{"formula": "ordered Hf0.25Ti0.25Zr0.5Se0.5Te1.5", "sg": "P1", "xc": "optB88-vdW", "remark": "doubtful: it includes the strain energy of another functional's geometry", "mixing energy relative to HfZrSeTe3 and TiZrSeTe3 in the Cm structure [meV atom⁻¹]": 2.580}